{"formula": "cubic TiLi3N2", "sg": "Ia-3, cubic", "case": "double counting: following, bands: pbesol, kelvin: 600", "xc": "PBEsol+DMFT at 600 K", "minimum of the magnetic-ion character at the VBM and at the CBM (DMFT, 0 if gapless or if the gap is set by a wide band) [%]": 0.00}
{"formula": "triclinic In3BiTe6", "sg": "P-1, triclinic", "xc": "r2SCAN+rVV10", "formation enthalpy [eV/atom]": -0.4}
{"formula": "HgBrF2", "sg": "P-3m1", "xc": "hybrid DFT (HSE06)", "theoretical energy band gap [eV]": 0.0}
{"formula": "monoclinic KBaMnFeVO9P", "sg": "C2/m, monoclinic", "xc": "r2SCAN+U", "formation enthalpy [eV/atom]": -2.5}
{"formula": "trigonal Zr2Hf6C", "sg": "P-3m1, trigonal", "case": "without spin polarization", "xc": "DFT (r2SCAN)", "formation enthalpy [eV/atom]": -0.2}
{"formula": "hexagonal CdCuSi3As5", "sg": "P6_3/mmc, hexagonal", "xc": "r2SCAN+rVV10", "formation enthalpy [eV/atom]": 0.1}
{"formula": "monoclinic Bi2Cd2Mg3CaSb2", "sg": "P2/m, monoclinic", "xc": "DFT (r2SCAN)", "mean atomic volume [Å3/atom]": 28}
{"formula": "monoclinic CoLaC", "sg": "P2_1/c, monoclinic", "xc": "DFT (r2SCAN)", "formation enthalpy [eV/atom]": -0.2}
{"formula": "orthorhombic Rh3BiS6", "sg": "Pnma, orthorhombic", "xc": "r2SCAN+rVV10", "magnetic moment [μ_B/atom]": 0.0}
{"formula": "Ba2Mg3Sn2", "sg": "Cmcm", "xc": "DFT (r2SCAN)", "crystal density [g/cm3]": 4.23, "cohesive energy [eV/atom]": 2.80, "DOS at the Fermi level [per eV per atom]": 0.207}
{"formula": "NiZr2O5", "sg": "P2/m", "xc": "r2SCAN+U", "formation enthalpy [eV/atom]": -3.0}
{"formula": "orthorhombic TaAs2 (tantalum diarsenide)", "sg": "Immm, orthorhombic", "xc": "DFT (r2SCAN)", "formation enthalpy [eV/atom]": -0.5}
{"formula": "Sc6MnNi", "sg": "P21/m", "xc": "DFT (r2SCAN)", "mean atomic volume [Å3/atom]": 21}
{"formula": "monoclinic Ge3O5", "sg": "P2_1/c, monoclinic", "xc": "DFT (r2SCAN)", "formation enthalpy [eV/atom]": -1.7}
{"formula": "tetragonal ZrPtAg2O5", "sg": "I4, tetragonal", "xc": "the learned potential PET-MAD, at its own relaxed structure and not DFT's", "MLIP-relaxed volume [Å3/atom]": 13.60, "formation energy from a machine learning potential at its own optimized geometries [eV/atom]": -1.346, "energy relative to competing phases from a machine-learning potential at its own optimized geometries [meV atom⁻¹]": 178}
{"formula": "tetragonal Be9Co2Si", "sg": "P-4m2, tetragonal", "xc": "DFT (r2SCAN)", "G-modulus [GPa]": 182, "elastic modulus [GPa]": 401}